Computed values

low-cristobalite SiO₂(101) carrying 4.9 single (Q³) SiOH groups per 100 Å², reaction Zr-O-H* + Zr(NMe2)4 → Zr-O-Zr(NMe2)3* + HNMe2 (next cycle's ligand exchange; following O-H* + ZrCl4 → O-ZrCl3* + HCl and then O-ZrCl3* + H2O → O-ZrCl2(OH)* + HCl and then O-ZrCl2(OH)* + H2O → O-ZrCl(OH)2* + HCl and then O-ZrCl(OH)2* + H2O → O-Zr(OH)3* + HCl; the grafted Zr is bonded to one O and one OH of the surface), slab area 1.63 nm² per cell by r2SCAN+rVV10 (remark: so low a frequency is only rough) -> saddle-point imaginary-mode frequency (lower bound) 166 cm-1
bixbyite-structured Y₂O₃ (111) surface without adsorbates, etch step *Y + *OH + HBr(g) → *Y-Br + H2O(g) (HBr turning OH into H2O; once the site has reacted with 1 HBr), supercell cross-section 1.94 nm² by r2SCAN+rVV10 (remark: so low a frequency is only rough) -> lower-bound value of the transition structure's imaginary frequency 146 cm-1